| formula | space group | theory | result |
|---|---|---|---|
| V₃(PO₄)₂ (vanadium(II) phosphate) | P2₁/c, #14 | r2SCAN+U | stiffness coefficient c44 45.2 GPa; stiffness coefficient c55 32.1 GPa; stiffness coefficient c66 36.6 GPa; stiffness coefficient c15 -17.7 GPa; stiffness coefficient c25 6.6 GPa; stiffness coefficient c35 -1.7 GPa |
| Tm2Fe2Si2C | C2/m | DFT-r2SCAN | stiffness coefficient c46 -1.1 GPa |
| Sr6ZnRu2O12 | C2/m | DFT-r2SCAN | stiffness coefficient c44 64.9 GPa; stiffness coefficient c55 64.9 GPa; stiffness coefficient c66 71.9 GPa; stiffness coefficient c15 -0.3 GPa; stiffness coefficient c25 -0.7 GPa; stiffness coefficient c35 0.4 GPa |
| Sc2InSe | P63/mmc | DFT-r2SCAN | stiffness coefficient c11 114 GPa; stiffness coefficient c12 40.5 GPa; stiffness coefficient c13 60.1 GPa; stiffness coefficient c33 125 GPa; stiffness coefficient c44 61.7 GPa |